Simulation summary

Al$_{12}$Ga$_{18}$In$_{6}$N$_{36}$:Hg was studied in VASP (HSE06 on PBE+U geometries), where its photoluminescence energy equals 1.89 eV and its electron capture coefficient (radiative) equals 0.193 10⁻¹³ cm³/s.